Q: What does r2SCAN+rVV10 give for an individual Mn adatom on Ir(111) at +3% (tensile) in-plane biaxial strain (remark: not checked against measurements; the program warned about an electronic state)?
A: The activation energy for adatom hopping along the easiest direction is 0.221 eV.

Task: estimate the r2SCAN+rVV10 result for an individual Ti adatom on Ru(0001) at +1.5% (tensile) in-plane biaxial strain (remark: not checked against measurements).
Answer: activation energy for adatom hopping along the easiest direction 0.390 eV

Q: What does RPBE give for a lone Co adatom on the Ir-alloyed Ta(110) surface, with Ir in 25% of top-layer sites (remark: not checked against measurements; the added element's arrangement is assumed)?
A: The activation energy for adatom hopping along the easiest direction is 0.683 eV.

Q: What does RPBE give for an isolated Cr adatom on Cu(111) (remark: the same calculation in r2SCAN+rVV10 missed its lab check on barriers)?
A: The activation energy for adatom hopping along the easiest direction is 0.023 eV.

Q: What does r2SCAN+rVV10 give for an isolated Zn adatom on Rh(111) (remark: this method missed its lab check on barriers; the slab's magnetism may be an artefact)?
A: The activation energy for adatom hopping along the easiest direction is 0.107 eV.

Q: What does GGA-PBEsol give for an isolated Al adatom on Pt(100) (remark: the same calculation in r2SCAN+rVV10 missed its lab check on barriers)?
A: The activation energy for adatom hopping along the easiest direction is 1.343 eV and the adatom–surface atom exchange barrier, E_ex is 0.637 eV.

Task: estimate the r2SCAN+rVV10 result for an isolated Pt adatom on F-covered Si(111) (F bound 1:1 to the top-layer Si atoms) (remark: this method missed its lab check on barriers; the adatom is metastable, as it's lower once it enters or rearranges the surface; a lower route may have been missed; it lies within the top layers, so is no ordinary adatom; the saddle lies beneath the surface; an idealized termination).
Answer: activation energy for adatom hopping along the easiest direction 0.546 eV